MACE-MPA-0 (machine-learned potential) run on orthorhombic NbMoPt2 [Pmm2] (remark: without LO-TO splitting) finished: highest phonon wavenumber at q = 0 (without LO–TO splitting) = 172 cm-1
GGA-PBE run on monoclinic TiTaNi2Si4 [P2/m] finished: volumetric mass density = 6.923 g/cc, mean distance to the closest neighbouring atom = 2.440 Å, cell length a = 4.504 Å, length of lattice vector b = 3.458 Å, c lattice constant = 7.062 Å, lattice angle β of the conventional cell = 90.24 degrees